First-principles data

wurtzite GaN with Hf on 12.5% of the cation sites and compensating vacancies on 4.17% of the cation sites (stress-free, one quasi-random Ga40Hf6N48 cell) was studied in r2SCAN+rVV10, where its effective CN of Ga equals 4.0, its d_mean(Ga), bond length equals 1.948 Å, its effective CN of Hf equals 4.0, its d_mean(Hf), bond length equals 2.054 Å, its effective CN of N equals 3.8 and its d_mean(N), bond length equals 1.958 Å.